Calculated properties

An O atom (bonded to 1 In, 1 Ga and 1 Zn at 1.81 to 2.07 Å) in InGaZnO₄ quenched into the amorphous state at 270 K ps⁻¹ (pristine, quenched model 6) was studied in DFT-r2SCAN (remark: such values missed their lab check; a learned potential made the glass), where its quadrupole coupling C_Q of ¹⁷O equals 5.14 MHz and its field-gradient asymmetry η equals 0.46.